Simulation summary

crystal; case; method; remark; ideal coercive field from the steepest point of the switching energy profile, forward [MV/cm]; backward intrinsic coercive field (maximum-slope estimate from the switching path) [MV/cm]
polar orthorhombic (Pca21) HfO2 with In on 12.5% of the cation sites and compensating vacancies on 3.12% of the O sites; stress-free, one quasi-random Hf28In4O62 cell, uniform polarization reversal through the tetragonal structure; r²SCAN+rVV10; "this method missed its lab check; the tetragonal structure is no minimum here, so the path may pass by others; real films switch at far lower fields"; 14.5; 8.4
Pca2₁ ZrO2 with 12.5% Nb on cation sites and 6.25% N on anion sites; stress-free, one quasi-random Zr28Nb4O60N4 cell, uniform polarization reversal through the tetragonal structure; DFT-LDA; "the same calculation in r2SCAN+rVV10 missed its lab check; the tetragonal structure is distorted; real films switch at far lower fields"; 10.6; 11.5
wurtzite AlN with B on 6.25% of the cation sites; stress-free, one quasi-random Al45B3N48 cell, uniform polarization reversal through the layered hexagonal structure; DFT-LDA; "the same calculation in r2SCAN+rVV10 missed its lab check; real films switch at far lower fields"; 30.8; 30.8
ferroelectric orthorhombic (Pca2_1) HfO2 with 6.25% uncompensated oxygen vacancies (per O site); stress-free, Hf32O60 cell, uniform polarization reversal through the tetragonal structure; r²SCAN; "the same calculation in r2SCAN+rVV10 missed its lab check; real films switch at far lower fields"; 17.9; 17.9
In-doped wurtzite GaN with In on 33.3% of cation sites; (0001) film at -1% biaxial strain, one quasi-random Ga32In16N48 cell, uniform polarization reversal through the layered hexagonal structure; GGA-PBEsol; "the same calculation in r2SCAN+rVV10 missed its lab check; real films switch at far lower fields"; 43.4; 43.4
orthorhombic Pca2_1 HfO2 with Y and Ce on 6.25% and 3.12% of the cation sites and compensating V_O on 1.56% of the O sites; stress-free, one quasi-random Hf29Y2CeO63 cell, uniform polarization reversal with the polar and spacer layers swapping roles; r²SCAN; "the same calculation in r2SCAN+rVV10 missed its lab check; another path to the same state is lower; real films switch at far lower fields"; 13.0; 10.3
Li-Nb co-doped wurtzite GaN with 12.5% Li and 12.5% Nb on the cation sites; stress-free, one quasi-random Ga36Li6Nb6N48 cell, uniform polarization reversal through the layered hexagonal structure; r²SCAN; "the same calculation in r2SCAN+rVV10 missed its lab check; real films switch at far lower fields"; 21.7; 20.6
La-doped wurtzite GaN with La on 4.17% of cation sites; stress-free, one quasi-random Ga46La2N48 cell, uniform polarization reversal through the layered hexagonal structure; GGA-PBEsol; "the same calculation in r2SCAN+rVV10 missed its lab check; real films switch at far lower fields"; 37.5; 37.5
B-doped wurtzite Al0.75Sc0.25N with B on 8.33% of cation sites; (0001) film at +3% biaxial strain, one quasi-random Al32Sc12B4N48 cell, uniform polarization reversal through the layered hexagonal structure; DFT-LDA; "the same calculation in r2SCAN+rVV10 missed its lab check; real films switch at far lower fields"; 12.5; 13.5
Y-doped wurtzite Ga0.75Sc0.25N with Y on 8.33% of cation sites; stress-free, one quasi-random Ga32Sc12Y4N48 cell, uniform polarization reversal through the layered hexagonal structure; r²SCAN+rVV10; "this method missed its lab check; real films switch at far lower fields"; 21.6; 20.7
polar orthorhombic (Pca21) Hf0.5Zr0.5O2 with Al on 6.25% of the cation sites and compensating vacancies on 1.56% of the O sites; (001) film at -1% biaxial strain, one quasi-random Hf15Zr15Al2O63 cell, uniform polarization reversal through the tetragonal structure; GGA-PBEsol; "the same calculation in r2SCAN+rVV10 missed its lab check; the tetragonal structure is distorted; real films switch at far lower fields"; 8.1; 6.2
polar Pca2₁ ZrO2 with cation-site fractions of 12.5% Gd and 12.5% Nb; stress-free, one quasi-random Zr24Gd4Nb4O64 cell, uniform polarization reversal through the tetragonal structure; GGA-PBEsol; "the same calculation in r2SCAN+rVV10 missed its lab check; real films switch at far lower fields"; 5.7; 7.5